DFT results

Crystal  Case  Functional  Remark  Insertion energy of the intact molecule from the gas phase to a site beside the bond in the empty glass [eV]
amorphous GeSe2  reaction Ge-Se + NH3 → Ge-NH2 + H-Se of one molecule with one Ge-Se bond, at one 2.37 Å bond picked for a low transition state, with the attacked Ge bonded to 4 Se, and the leaving Se to 2 Ge at an angle of 101° to the bond  r2SCAN+rVV10  not checked against measurements; a learned potential made the glass  -0.42